Calculations on the reaction SiH2CH3* + H* → SiH2* + CH4(g) (elimination from an adsorbed fragment; the group's CH3 leaves with the other site's H) at the two atoms of one dimer (Si-SiH2CH3 and Si-H) on Si(001)-(2×1):H surface, apart from the reacting sites (2.36 nm² simulation cell) with ωB97M-V//r2SCAN+rVV10 with a CCSD(T) cluster correction (remark: not checked against measurements; may be too high, as the path was followed without spin; the path's product lies well above the lowest) yield a reverse barrier height with respect to the products in their adsorbed state of 0.76 eV.
Calculations on gaseous InMe(tBu) (name: (tert-butyl)(methyl)indium) with ωB97X-D3(BJ) yield a net atomic charge of indium in the Hirshfeld scheme of 0.34 e, a total Hirshfeld charge of the methyl group of -0.20 e, a t-butyl Hirshfeld charge of -0.14 e, a Hirshfeld atomic spin population of indium of 0.66, a Hirshfeld spin population on the methyl ligand of 0.12 and a Hirshfeld spin population on the tert-butyl ligand of 0.22.
With RPBE//r2SCAN+rVV10, we obtain for the reaction H2O(g) → O(surface) + H2(g) on initially bare Al(110), after adsorbing 8.9 O per nm² (0.90 nm² cell) (remark: r2SCAN+rVV10 missed its lab check; a rebuilt layer, which a real surface needn't reach) a mean ΔE_rxn from zero up to this coverage of -1.73 eV.
Calculations on the reaction [C4H11O2Si]* + Ru(tmm)(CO)3 → [C4H11O2Si]Ru(tmm)(CO)2* + CO (Ru(tmm)(CO)3 = tricarbonyl(trimethylenemethane)ruthenium) at a full inhibitor layer of butyltrihydroxysilane (bound by Si(nBu)(OH)3 + H* → SiC4H11O2* + H2O; 2.8 per nm²) on amorphous SiO2 with 4.1 OH per nm² (1.45 nm² cell) with HSE06-D3(BJ)//r2SCAN+rVV10 (remark: not checked against measurements; one patch of a glass that a learned potential made; the slab has a lower form) yield a reaction energy with the products still adsorbed, referenced to the separated reactants of 0.67 eV.
Calculations on HfO2 + 12.5 at.% La + 6.25 at.% Mo (cation basis), orthorhombic Pbca, antipolar (unstressed, disorder represented by a single Hf26La4Mo2O64 quasirandom cell) with r2SCAN+rVV10 yield a Bader charge of La (average) of 2.15 e, a Bader charge of Hf (average) of 2.72 e, a Bader charge of Mo (average) of 2.83 e and a Bader charge of O (average) of -1.33 e.
With GGA-PBEsol, we obtain for Mg-doped antipolar orthorhombic Pbca Hf0.5Zr0.5O2 with 3.12% Mg on the cation sites and 1.56% charge-compensating O vacancies on the O sites (coherent with the (111) plane of the polar phase at -3% biaxial strain, in its own most stable orientation, one SQS supercell (Zr16Hf15MgO63)) (remark: not checked against measurements) a theoretical band gap (counting any defect levels) of 3.9 eV.
Calculations on Ti solute at the bcc Mo Σ7 (321)[-111] STGB (replacing Mo, 2.69 solute atoms per nm²) with r2SCAN + Landauer transport (remark: this method missed its lab check on pure metals' clean boundaries; the solute hardly binds there; the solute's site lies off the boundary plane; may not be converged) yield a RA_doped − RA_clean of 0.103 fΩ m², a RA of 0.870 fΩ m², an average reflection probability R of 50.9 % and a Landauer conductance divided by cross-sectional area of 0.5849 ×10¹⁵ S/m².
With harmonic transition-state theory on rev-vdW-DF2, we obtain for the reaction Si(CH3)2(N(C(CH3)(NCH3))(CH3))* → Me-amd* + Si(CH3)2* on Ru(0001) (Me-amd: N,N'-dimethylacetamidinate) (remark: this method missed its lab check on barriers) a log10 kf(200 °C) in s⁻¹ of 9.7, a log10 kf(300 °C) in s⁻¹ of 10.5, a log10 kf(400 °C) in s⁻¹ of 11.0 and a lg(k_rev/s⁻¹) at 300 °C, site-normalised, unit coverages of 6.6.
Calculations on the (10-10) surface of Ti5Si3 (space group P63/mcm) (outer planes as cut: Ti2Si2/Ti2/Ti2/Si2 at depths of 0.0/1.6/2.2/2.5 Å) with RPBE//rev-vdW-DF2 (remark: not checked against measurements) yield a γ_surf (at mid-range chemical potentials) of 2.0 J m-2.
With CCSD(T)//ωB97X-D3(BJ), we obtain for the gas-phase EI fragmentation HfH3 + e⁻ → [HfH2]⁺ + H + 2e⁻ (remark: not checked against measurements) a thermodynamic threshold (T = 0 K) of 10.21 eV.
With HSE06 hybrid DFT, we obtain for substitutional P on the F site in calcium fluoride (space group No. 225) a P–F nearest-neighbour bond length for charge +6 of 1.60 angstrom, a P dopant offset from the lattice site at q = +6 of 0.00 angstrom, a P–F nearest-neighbour bond length for charge +4 of 1.65 angstrom, a P dopant offset from the lattice site at q = +4 of 1.94 angstrom, a P–F nearest-neighbour bond length for charge +2 of 1.72 angstrom and a P dopant offset from the lattice site at q = +2 of 0.24 angstrom.
With r2SCAN meta-GGA, we obtain for an O atom (bonded to 3 Ga; 1.78 Å from the defect) at interstitial H (charge +1; as a hydroxyl; nearest metals Ga at 2.3 Å, Ga at 2.6 Å, Ga at 2.6 Å, Ga at 2.7 Å and Ga at 2.9 Å) in amorphous In-Ga oxide (In:Ga = 1:5) (remark: such values missed their lab check; a learned potential made the glass) a C_Q(¹⁷O) of 3.59 MHz and an asymmetry parameter η of the electric field gradient tensor of 0.65.